Simulation summary

1. CuAuS4 (P2/c): r2SCAN with spin–orbit coupling (remark: The undoped crystal's own electrons and holes change the coefficient by 10 μV/K or more up to 10¹⁸ per cm³ at 300 K, up to 10¹⁹ at 600 K and up to 10²⁰ at 900 K, and the second set's often at heavier doping and lower temperature too. Those values, of which some even have their sign reversed, hang on the gap, and on giving electrons and holes the same relaxation time. r2SCAN usually makes a gap too narrow. HSE06 gives these bands a gap of 0.71 eV) smallest eigenvalue of the σ/τ tensor at zero doping and 300 K 0.025 ×10¹⁸ per Ω m s, smallest eigenvalue of the σ/τ tensor at zero doping and 600 K 0.53 ×10¹⁸ per Ω m s, smallest eigenvalue of the σ/τ tensor at zero doping and 900 K 1.9 ×10¹⁸ per Ω m s
2. ZnCoCr4O8 (F-43m), at 600 K: r2SCAN+U third- to second-order force ratio F3/F2 in percent at classical thermal displacements 21, percentage contribution of four-phonon processes to the scattering of heat-carrying phonons 9, percentage contribution of tunneling to thermal conductivity 3
3. AgP15 (P-1), calculated at 300 K: r2SCAN+rVV10 median speed of heat-carrying phonons along the highest-κ direction 2.4 km s⁻¹, median heat-carrier lifetime in the most thermally conductive direction 5.8 ps
4. CdO (P3m1), at 300 K: DFT-r2SCAN lattice thermal conductivity along the a axis 9.5 W/mK, b-axis lattice thermal conductivity 9.5 W/mK, c-axis lattice thermal conductivity 8.1 W/mK
5. CrRh2Te4 (C2/m): DFT-r2SCAN axial strain εa (%) at a volume strain of 1% 0.54, per cent change in b-axis length for a unit-cell volume change of 1 per cent 0.15, relative change in cell parameter c (%) for a relative volume change of 1% 0.21
6. BaF3 (Pmmn): DFT-r2SCAN phonon free energy at 50 K 33 meV per atom, phonon free energy at 100 K 28 meV per atom, phonon free energy at 200 K 9 meV per atom, phonon free energy at 298 K -21 meV per atom, phonon free energy at 600 K -156 meV per atom, phonon free energy at 1000 K -394 meV per atom
7. CdZnTe2 (R3m): r2SCAN with spin–orbit coupling ratio of electrical conductivity to relaxation time at 600 K without doping 0.00014 ×10¹⁸ per Ω m s, ratio of electrical conductivity to relaxation time at 900 K without doping 0.0072 ×10¹⁸ per Ω m s
8. sodium orthoplumbate (P-1): DFT-r2SCAN single-axis rms displacement u_rms (Na, 0 K) 0.065 Å, single-axis rms displacement u_rms (Pb, 0 K) 0.033 Å, single-axis rms displacement u_rms (O, 0 K) 0.065 Å
9. tellurantimony (diantimony tritelluride): r2SCAN with spin–orbit coupling (remark: The undoped crystal's own electrons and holes change the coefficient by 10 μV/K or more up to 10¹⁸ per cm³ at 300 K, up to 10¹⁹ at 600 K and up to 10²⁰ at 900 K, and the second set's often at heavier doping and lower temperature too. Those values hang on the gap, and on giving electrons and holes the same relaxation time. r2SCAN usually makes a gap too narrow. HSE06 gives these bands a gap of 0.05 eV) ratio of electrical conductivity to relaxation time at room temperature without doping 0.21 ×10¹⁸ per Ω m s, ratio of electrical conductivity to relaxation time at 600 K without doping 2.0 ×10¹⁸ per Ω m s, ratio of electrical conductivity to relaxation time at 900 K without doping 5.5 ×10¹⁸ per Ω m s
10. Zn3(BO3)(PO4) (Cm): DFT-r2SCAN mean linear CTE at room temperature 6.2 10⁻⁶/K, mean coefficient of linear thermal expansion from 300 to 1000 K 7.5 10⁻⁶/K, fully quasi-harmonic thermal expansion coefficient at room temperature 6.4 10⁻⁶/K, Grüneisen parameter γ at room temperature 0.74, thermal pressure coefficient at room temperature 1.9 MPa/K, zero-point volume expansion 0.73 % of volume
11. LaNbO3(TeO3) (P-1), holes: HSE06 with spin–orbit coupling (remark: The holes are so heavy that they may hop rather than move in bands, which the calculation assumes) Seebeck coefficient (1e+18 cm⁻³ doping, 900 K) 754 uV/K, Seebeck coefficient (1e+19 cm⁻³ doping, 900 K) 556 uV/K, Seebeck coefficient (1e+20 cm⁻³ doping, 900 K) 357 uV/K, Seebeck coefficient (1e+21 cm⁻³ doping, 900 K) 156 uV/K
12. SnP2N4 (Cmm2), calculated at 600 K: DFT-r2SCAN third- to second-order force ratio F3/F2 in percent at classical thermal displacements 16, percentage contribution of four-phonon processes to the scattering of heat-carrying phonons 6, percentage contribution of tunneling to thermal conductivity 10
13. Zn2TeSe (I-42d), hole transport: HSE06 with spin–orbit coupling Seebeck coefficient (1e+18 cm⁻³ doping, 600 K) 575 uV/K, Seebeck coefficient (1e+19 cm⁻³ doping, 600 K) 379 uV/K, Seebeck coefficient (1e+20 cm⁻³ doping, 600 K) 197 uV/K, Seebeck coefficient (1e+21 cm⁻³ doping, 600 K) 70 uV/K
14. TbCrTeO6 (P-31c), calculated at 300 K: r2SCAN+U median phonon mean free path for heat conduction 47 nm, median phonon group velocity (heat-carrying modes) 2.9 km s⁻¹, median lifetime of heat-carrying phonons 15 ps
15. SrLaCuTe2S (Cmcm), electron transport: r2SCAN with spin–orbit coupling (remark: The undoped crystal's own electrons and holes change the coefficient by 10 μV/K or more up to 10¹⁸ per cm³ at 900 K, and the second set's often at heavier doping and lower temperature too. Those values hang on the gap, and on giving electrons and holes the same relaxation time. r2SCAN usually makes a gap too narrow. HSE06 gives these bands a gap of 1.07 eV) Seebeck coefficient (1e+18 cm⁻³ doping, 600 K) -517 uV/K, Seebeck coefficient (1e+19 cm⁻³ doping, 600 K) -321 uV/K, Seebeck coefficient (1e+20 cm⁻³ doping, 600 K) -142 uV/K, Seebeck coefficient (1e+21 cm⁻³ doping, 600 K) -42 uV/K
16. Ba3Zn2P4 (C2/m): r2SCAN+rVV10 single-axis rms displacement u_rms (Ba, 0 K) 0.039 Å, single-axis rms displacement u_rms (Zn, 0 K) 0.047 Å, single-axis rms displacement u_rms (P, 0 K) 0.054 Å
17. LiZnN (F-43m): DFT-r2SCAN clamped-ion dielectric permittivity ε(∞) 6.44, ε_ionic 8.13, n 2.54, birefringence δ 0.000, reflectance in the transparent region below the gap 0.189, optical polarizability 4.42 Å³ per formula unit
18. orthorhombic magnesium germanium nitride: DFT-r2SCAN phonon free energy at 50 K 83 meV per atom, phonon free energy at 100 K 82 meV per atom, phonon free energy at 200 K 77 meV per atom, phonon free energy at 298 K 65 meV per atom, phonon free energy at 600 K -3 meV per atom, phonon free energy at 1000 K -146 meV per atom
19. CsTiF4 (P4/nmm): r2SCAN+U and HSE06 clamped-ion dielectric permittivity ε(∞) 2.29, ε_ionic 5.75, n 1.51, birefringence δ 0.024, reflectance in the transparent region below the gap 0.042, optical polarizability 7.43 Å³ per formula unit
20. AsOF (Cc), hole transport: HSE06 with spin–orbit coupling Seebeck coefficient (1e+18 cm⁻³ doping, 900 K) 767 uV/K, Seebeck coefficient (1e+19 cm⁻³ doping, 900 K) 569 uV/K, Seebeck coefficient (1e+20 cm⁻³ doping, 900 K) 371 uV/K, Seebeck coefficient (1e+21 cm⁻³ doping, 900 K) 177 uV/K
21. Sr4Al6O12(SO4) (I-43m), holes: HSE06 with spin–orbit coupling Seebeck coefficient (1e+18 cm⁻³ doping, 300 K) 574 uV/K, Seebeck coefficient (1e+19 cm⁻³ doping, 300 K) 377 uV/K, Seebeck coefficient (1e+20 cm⁻³ doping, 300 K) 190 uV/K, Seebeck coefficient (1e+21 cm⁻³ doping, 300 K) 60 uV/K
22. Ni4SnAs3 (Imm2), As 3d level, reference: arsenic, in space group 166: DFT-r2SCAN Fermi-level-referenced binding energy (BE) 40.95 eV, core-level binding energy shift -0.75 eV, ΔBE (initial-state contribution) -0.45 eV, final-state relaxation component of ΔBE -0.30 eV
23. Ca2La2MgTi3O12 (P1): DFT-r2SCAN (remark: signs depend on the cell's orientation) electronic contribution to the electro-optic coefficient r11 0.91 pm/V, electronic contribution to the electro-optic coefficient r12 0.07 pm/V, electronic contribution to the electro-optic coefficient r22 0.42 pm/V, electronic contribution to the electro-optic coefficient r62 -0.01 pm/V, electronic contribution to the electro-optic coefficient r31 0.15 pm/V, electronic contribution to the electro-optic coefficient r42 0.25 pm/V
24. SmCrTeO6 (P-31c): r2SCAN+U mean on-site force constant Φii of Sm 170 N/m, mean on-site force constant Φii of Cr 397 N/m, mean on-site force constant Φii of Te 750 N/m, mean on-site force constant Φii of O 235 N/m